Computed values

[PBEsol on HSE06 geometries] AlN, O–S defect pair (ON–SN), charge +1, spin 1/2, about C1 symmetry, nucleus: N with 4 Al at 1.86 to 1.89 Å, 3.29 Å from the atom with the most spin (remark: this charge is never the stable one): ¹⁴N Fermi contact hyperfine constant = 28.9 MHz, axial part b of the ¹⁴N hyperfine interaction (A∥ = a_iso + 2b) = 2.41 MHz, ¹⁴N nuclear quadrupole coupling constant = -0.17 MHz, net spin within the atom's Voronoi cell = 0.061 electrons
[HSE06] hexagonal BN, Si–vacancy defect pair (SiB–VN), at the measured lattice, charge +1, spin 1/2, about C2 symmetry, nucleus: N with 3 B at 1.42 to 1.47 Å, 1.42 Å from the atom with the most spin, mean of 2 alike: ¹⁴N Fermi contact hyperfine constant = 2.17 MHz, axial part b of the ¹⁴N hyperfine interaction (A∥ = a_iso + 2b) = 0.90 MHz, ¹⁴N nuclear quadrupole coupling constant = -0.54 MHz, asymmetry parameter η = 0.61, net spin within the atom's Voronoi cell = 0.005 electrons, Ns↑ − Ns↓ in the atom's PAW sphere = 0.001 electrons